Simulation summary

When LiFeF<sub>4</sub> (lithium iron fluoride) [I4<sub>1</sub>md] is calculated with a study of an altermagnet's splitting in HSE06 (with r²SCAN+U's k-mesh correction), the average altermagnetic spin splitting (HSE06) is 0.064 eV.